Calculations on trigonal Sr$_2$TeCl$_2$ [P-3m1] with DFT (r2SCAN) yield an average volume per atom of 32.3 Å³/atom.

With rev-vdW-DF2, we obtain for Ta2Mo2S7Se [P3m1] a DOS within ~0.4 eV of E$_F$ of 0.496 states/eV per atom.

Calculations on trigonal Na$_2$InScS$_4$ [P-3m1] with hybrid DFT (HSE06) (remark: without LO-TO splitting) yield a maximum zone-center phonon frequency (no LO-TO splitting) of 374 cm-1.

Calculations on trigonal Na$_3$Nb$_2$BiO$_9$ [P-3m1] with DFT (r2SCAN) yield an average electron effective mass of 0.37 mₑ.

In experiments on Mg0.5Zn0.5O (alloy), the band gap is 4.5 eV (film). Calculations on rhombohedral MgZnO$_2$ [R-3m] (ε_[0001] = +1.6%, uniaxial) with DFT (r2SCAN) yield a calculated band-gap energy of 2.85 eV.

With r2SCAN+rVV10, we obtain for trigonal In$_2$ZrF$_6$ [P-3m1] (under biaxial strain of -3.6% in the (0001) plane, other dimensions fixed) an average nearest-neighbor distance of 2.125 angstrom, a d$_{min}$(In–first shell) of 2.515 angstrom and a longest In–X distance (X = first-shell neighbor) of 2.515 angstrom.

With DFT (PBEsol), we obtain for trigonal LiHgBiF$_6$ [P3] (ε_[0001] = +1%, uniaxial) (remark: without LO-TO splitting) a maximum zone-center phonon frequency (no LO-TO splitting) of 405 cm-1.

Calculations on Mg2Pb4TeSSe4 [C2/m] with DFT (r2SCAN) (remark: without LO-TO splitting) yield a maximum zone-center phonon frequency (no LO-TO splitting) of 201 cm-1.

Calculations on hexagonal WMoVC$_3$ [P-6] with DFT (PBEsol) yield a heat of formation of -0.20 eV/atom.

With PET-OMAD-S (machine-learned potential), we obtain for hexagonal W$_4$SiC$_2$P [P-6m2] a single-crystal elastic constant C44 of 157.1 GPa, a Poisson's ratio (Voigt–Reuss–Hill average) of 0.343, an isotropic aggregate V$_P$ of 5.032 km/s, an isotropic aggregate V$_S$ of 2.462 km/s and a Θ$_D$ (elastic) of 353.7 K.

With hybrid DFT (HSE06), we obtain for trigonal Sn$_5$Ge$_4$Si$_3$ [P3m1] (remark: doubtful: it includes the strain energy of another functional's geometry) a heat of formation of 0.15 eV/atom.

With r2SCAN+D3(BJ), we obtain for cubic Mg$_6$ZnGa [Pm-3] a heat of formation of -0.03 eV/atom.

Calculations on rutile MoO$_2$ (sheared by +2.4% between the [110] and [001] axes) with DFT (r2SCAN) yield a net spin moment of 0.67 μB/atom.

With PET-OMAD-S (machine-learned potential), we obtain for Nb3Mo5 [C2] a bulk modulus of 218 GPa.

With DFT (PBEsol), we obtain for tetragonal YCuOTe [P4/nmm] a Hill shear modulus of 34.80 GPa, a Young's modulus E in the Hill approximation of 91.69 GPa, a single-crystal elastic constant C11 of 170.8 GPa, a single-crystal elastic constant C12 of 49.37 GPa and a single-crystal elastic constant C13 of 55.61 GPa.

With SG4, we obtain for tetragonal Ti$_2$Rh [I4/mmm] (biaxially strained by -1.2% in the (001) plane) a lowest Γ-point phonon frequency excluding acoustic modes (imaginary reported as negative) of 185.3 cm-1.

Calculations on tetragonal HgBe$_4$S$_5$ [I-4m2] with DFT (r2SCAN) yield an average volume per atom of 16.3 Å³/atom.

Experiment gives unstrained Nb3B4 (Immm) a band gap of 0 eV (metallic, no gap). With DFT (r2SCAN), we obtain for Nb3B4 [Immm] (-0.8% biaxial strain in the (100) plane) a calculated band-gap energy of 0.00 eV.

With DFT (PBEsol), we obtain for orthorhombic CdZn$_3$SeTe$_3$ [Pmm2] (remark: doubtful) an average high-frequency dielectric constant of 8.811 and a direction-averaged n(0) of 2.968.

With DFT (r2SCAN), we obtain for trigonal Sr$_2$CaO$_3$ [P-3m1] a reciprocal of the direction-averaged inverse hole effective mass of 0.884 mₑ, a Hill shear modulus of 64.88 GPa, a Young's modulus E in the Hill approximation of 160.1 GPa, a single-crystal elastic constant C11 of 181.8 GPa and a single-crystal elastic constant C12 of 57.40 GPa.

Calculations on cubic Nb$_4$Rh$_4$Sn$_3$Sb [P-43m] with hybrid DFT (HSE06) yield an average volume per atom of 19.3 Å³/atom.

Calculations on Cd3Ga3Sb3Se2S [Cm] with HISS yield an average volume per atom of 27.8 Å³/atom.

Calculations on Pb3STeSe [C2/m] with vdW-DF-cx (remark: doubtful: it includes the strain energy of another functional's geometry) yield a heat of formation of -0.50 eV/atom.

With optB88-vdW, we obtain for B19 VPt a lowest Γ-point phonon frequency excluding acoustic modes (imaginary reported as negative) of 79.54 cm-1.